Simulation summary

DFT-PBEsol run on delafossite silver indium oxide (space group #166), (11-20) surface plane, 4.9 Å film finished: electron affinity = 4.49 eV